HSE06 hybrid DFT predicts that interstitially incorporated C close to where the SiO2 film meets the 4H-SiC(1-100) substrate (in amorphous SiO2, 1.0 Å from interface 2, coordinated by 1 C and 3 Si in charge state +2 and by 1 C and 2 Si in charge state -2) (remark: one site in one model; includes a wider rearrangement of the stack; the defect moves or rebonds away from this site; not converged with the cell's size; its depth differs with its charge; this method missed its lab check) has an ε(+2/0) − E_VBM, 4H-SiC of 0.21 eV, a +2/0 transition level below the CBM of 4H-SiC of 2.93 eV, a +2/0 CTL referenced to the VBM of amorphous SiO2 of 2.68 eV and a (+2/0) charge transition level below the CBM of amorphous SiO2 of 4.79 eV.